Computed values

Calculations on M-yttrium tantalate with DFT (PBEsol) yield a ΔE relative to P2/c of 5.85 meV atom⁻¹.